At the DFT (PBEsol) level, Ti4CoCu3 (space group I4mm) ((001) in-plane biaxial strain of +1.6%, no out-of-plane cell relaxation) shows a density of states within about 0.2 eV of the Fermi level of 0.902 states/eV per atom, an energy relative to the unstrained cell of 6.900 meV/atom and a mean in-plane stress, positive in tension of 4.862 GPa.

According to DFT (PBEsol), IrAg2CuAl4 (space group P3m1) ((0001) biaxial strain, ε = +1%) has a density of states within about 0.2 eV of the Fermi level of 0.233 states/eV per atom, an energy relative to the unstrained cell of 2.191 meV/atom and a mean in-plane stress, positive in tension of 2.528 GPa.

At the ωB97X level, Li4Ga2Al2Se3S5 (space group P1) shows a calculated band gap of 8.82 eV.

According to v2-sregTM, LiZnIn2 (space group R-3m) has a calculated band gap of 0.00 eV.

According to HSE06 hybrid DFT, CsRbHg4As2 (space group Pmm2) has a calculated band gap of 0.00 eV.

At the QSGW level, RbRhS2 (space group R-3m) shows a calculated band gap of 2.28 eV.

According to HSE06+D3, Sb7PS12 (space group Pm) has a calculated band gap of 1.49 eV.

According to MACE-MPA-0 (machine-learned potential), RuPd2Si4 (space group R-3m) has a lowest optical phonon at the zone centre (negative if imaginary) of 78.90 cm⁻¹.